First-principles data

Task: estimate the r2SCAN on HSE06 geometries result for Mn at the Hf position (MnHf) in monoclinic hafnium dioxide in P2₁/c, No. 14 (charge -1, spin 2, about C1 symmetry, nucleus: O with 1 Mn at 1.88 Å and 2 Hf at 2.05 to 2.12 Å, 1.88 Å from the atom with the most spin).
Answer: ¹⁷O quadrupolar coupling constant CQ -3.31 MHz and net spin within the atom's Voronoi cell 0.015 electrons